DFT results

Q: What does r2SCAN+U+rVV10 give for KCo2SbCl8 in R-3?
A: The ab-plane effective electron mass is 7.8 m₀.

Q: What does r2SCAN+rVV10 give for orthorhombic C13H8Br2O in Ccc2?
A: The electron effective mass along the b axis is 4.6 m₀, the electron effective mass along [100] is 9.5 m₀ and the m_e*[001] is 9.9 m₀.

Q: What does r2SCAN meta-GGA give for monoclinic ordered AgAlSe1.5S0.5 in C2?
A: The electron effective mass at 6° from the normal to the bc plane is 0.19 m₀, the electron effective mass along the b axis is 0.20 m₀ and the electron effective mass in a direction tilted 6 degrees from the c axis is 0.20 m₀.

Q: What does r2SCAN meta-GGA give for RhIr(BO3)2 in R-3?
A: The ab-plane effective electron mass is 2.9 m₀ and the m_e*[001] is 4.5 m₀.

Task: estimate the r2SCAN meta-GGA result for orthorhombic Ti2GeO6 in Ibam.
Answer: electron effective mass along [100] 1.5 m₀, electron effective mass along the b axis 3.7 m₀ and m_e*[001] 5.7 m₀

Q: What does r2SCAN meta-GGA give for BiCuO2 in R-3m?
A: The ab-plane effective electron mass is 0.42 m₀ and the m_e*[001] is 0.45 m₀.

Q: What does r2SCAN+rVV10 give for orthorhombic HgBeTe2 in Pna2_1?
A: The electron effective mass along the b axis is 0.18 m₀, the electron effective mass along [100] is 0.39 m₀ and the m_e*[001] is 0.81 m₀.

Q: What does r2SCAN+rVV10 give for triclinic C16H18O6 in P-1?
A: The electron effective mass along a direction 13° from [100] is 2.5 m₀ and the m_e* at 15° from b is 4.2 m₀.

Task: estimate the r2SCAN meta-GGA result for Ca3GeS4 in Pmm2.
Answer: m_e*[001] 0.25 m₀, electron effective mass along [100] 0.47 m₀ and electron effective mass along the b axis 7.8 m₀

Task: estimate the r2SCAN+rVV10 result for triclinic C8H7N5O2 in P-1.
Answer: electron effective mass at 21° from the normal to the bc plane 6.1 m₀, electron effective mass in a direction tilted 14 degrees from the c axis 7.0 m₀ and m_e* at 23° from b 15 m₀

Task: estimate the r2SCAN+rVV10 result for rhombohedral Na3Bi3PaSe8 in R-3m.
Answer: ab-plane effective electron mass 0.26 m₀ and m_e*[001] 2.4 m₀

Task: estimate the r2SCAN+rVV10 result for monoclinic Na3TbEr2Te6 in C2/m.
Answer: electron effective mass along the b axis 0.39 m₀, electron effective mass along [100] 0.39 m₀ and electron effective mass perpendicular to the ab plane 0.63 m₀